DFT results

At the HSE06@PBE level, HfSSe (P-3m1) (P-3m1 configuration, 25% heteroatomic pairs) shows a calculated band-gap energy of 1.4 eV.
At the MS2 level, InBi (F-43m) shows a relative energy vs. the P4/nmm polymorph of 58.31 meV per atom.
According to optB88-vdW, TiAsCl (P3m1) (+2% biaxial strain in the (0001) plane) (remark: without LO-TO splitting) has a highest Γ-point phonon frequency of 307 cm-1.
According to GW (G0W0@PBE), chalcopyrite BeGeP2 (uniaxially strained by +3% along [001]) has a calculated direct gap Eg,dir of 1.941 eV.
According to PBE, Y3AlO6 (R3) has a CBM effective mass of 0.57 m0.
At the GW (G0W0@PBE) level, ordered Al0.5Ga0.5F3 (R-3) shows a calculated direct gap Eg,dir of 10.19 eV.
According to MACE-MPA-0 (machine-learned potential), the Pd-Au-In compound Pd3Au3In2 (R-3m) (remark: without LO-TO splitting) has a highest Γ-point phonon frequency of 154 cm-1.
At the PBEsol level, SnPb2S3 (Immm) (+1.5% biaxial strain in the (001) plane) (remark: without LO-TO splitting) shows a highest Γ-point phonon frequency of 210 cm-1.
At the PET-OMAD-S+D3(BJ) (machine-learned potential) level, GaCuSSe (Pmm2) (biaxially strained by -1% in the (001) plane) shows a strain-induced change in total energy of 1.095 meV per atom and an average in-plane stress (tensile positive) of -0.911 GPa.
According to PBE, the platinum tantalum silicide Pt2TaSi (Pmc2_1) (uniaxially strained by +1.5% along [001], zero transverse strain) has a mean nearest-neighbour distance of 2.529 Å, a minimum distance from Pt to its nearest neighbors of 2.456 Å and a maximum distance from Pt to its first-shell neighbors of 3.020 Å.
At the PBEsol level, a sheet of tungsten niobium telluride WNbTe4 (ε_biax = +4% in plane) shows a mean nearest-neighbour distance of 2.746 Å, a distance between the outermost atomic planes of 3.682 Å, a minimum distance from Te to its nearest neighbors of 2.724 Å and a maximum distance from Te to its first-shell neighbors of 2.826 Å.
At the LAK level, HfSrSb2S2 (P4mm) (remark: doubtful: it includes the strain energy of another functional's geometry) shows a heat of formation of -1.1 eV/atom.
At the PBEsol level, Si6C5Ge (Cm) (uniaxially strained by -1.6% along [001]) shows an electronic DOS in a window of about ±0.4 eV centered on the Fermi energy of 0.082 states/eV per atom, a strain-induced change in total energy of 3.105 meV per atom and a uniaxial tensile stress (negative in compression) of -5.431 GPa.
At the PBE0 level, TiMg4SiO8 (F-43m) shows a calculated band-gap energy of 7.3 eV.
At the HSE06@PBE level, ordered Sn0.5Ge0.5O (P4/nmm) (biaxially strained by -0.75% in the (001) plane) shows a calculated band-gap energy of 1.7 eV.
According to PBEsol, the indium gallium aluminum nitride InGa5Al2N8 (I-4m2) ((001) biaxial strain, ε∥ = +1%, ε⊥ = 0) has a reciprocal of the direction-averaged inverse hole effective mass of 0.408 m0, a strain-induced change in total energy of 2.709 meV per atom and an average in-plane stress (tensile positive) of 3.854 GPa.
At the GFN1-xTB (tight binding) level, GeSi2N4 (P2_1/m) (uniaxially strained by +0.8% along [001]) shows an atomic volume of 12 Å^3/atom.
According to r²SCAN, ordered W0.25Mo0.75N (P-3m1) has an atomic volume of 10 Å^3/atom.
According to PBEsol, ordered Mg0.5Cd0.5Te (P4/mmm) (uniaxially strained by -1% along [001]) has an electronic DOS in a window of about ±0.2 eV centered on the Fermi energy of 0.243 states/eV per atom, an average Fermi velocity of 4.233 10⁵ m/s, a strain-induced change in total energy of 0.650 meV per atom and a uniaxial tensile stress (negative in compression) of -0.904 GPa.
According to revPBE+D3(BJ)+U, MgZnO2 (Pmc21) has an atomic volume of 11 Å^3/atom.
According to PBE, the Zr-Sc compound Zr3Sc (Pm-3m) has a total density of states (TDOS) at EF of 1.630 states/eV per atom.
According to PBEsol, the vanadium hafnium niobium carbide VHf2NbC4 (Pmmm) (biaxially strained by -3% in the (001) plane) has an atomic volume of 11 Å^3/atom.
According to PBE, CuO (P42/mmc) (+1.5% shear strain between [110] and [001]) has an electronic DOS in a window of about ±0.2 eV centered on the Fermi energy of 0.563 states/eV per atom, an average Fermi velocity of 2.916 10⁵ m/s, a strain-induced change in total energy of 0.101 meV per atom and a shearing stress of 0.204 GPa.
According to SevenNet-0 (machine-learned potential), Al2Ga4P3Sb3 (P-4m2) (uniaxially strained by -2.4% along [110]) has an atomic volume of 25 Å^3/atom.